Calculated properties

Formula & Symmetry & System & Method & Result \\
\hline
tetragonal Ca$_4$Pt$_3$ & P4/mmm & wavelength: 633, thickness: 10 & GGA-PBEsol & minimum plasma energy over polarizations 2.38 eV; power reflection coefficient at 633 nm 72 %; plasmonic quality factor −ε$_1$/ε$_2$ at 633 nm 1.14; L* 85; CIELAB a* -4; colour coordinate b* 24 \\
hexagonal Ta$_2$CS$_2$ & P6$_3$/mmc & - & r²SCAN & minimum plasma energy over polarizations 0.86 eV; flat-surface absorptance averaged over the solar spectrum 55 %; plasmonic quality factor −ε$_1$/ε$_2$ at 633 nm 0.00; power reflection coefficient at 633 nm 46 %; visible light transmission (VLT) at 10 nm film thickness 31 % \\
rhombohedral Zr$_2$VRe$_3$ & R-3m & wavelength: 633, thickness: 10 & r²SCAN & minimum plasma energy over polarizations 4.32 eV; power reflection coefficient at 633 nm 62 %; plasmonic quality factor −ε$_1$/ε$_2$ at 633 nm 0.00; L* 83; CIELAB a* -1; colour coordinate b* 1 \\
Mg2Sb & F-43m & - & r²SCAN & minimum plasma energy over polarizations 5.98 eV; flat-surface absorptance averaged over the solar spectrum 43 %; plasmonic quality factor −ε$_1$/ε$_2$ at 250 nm 1.14; power reflection coefficient at 250 nm 62 %; visible light transmission (VLT) at 10 nm film thickness 19 % \\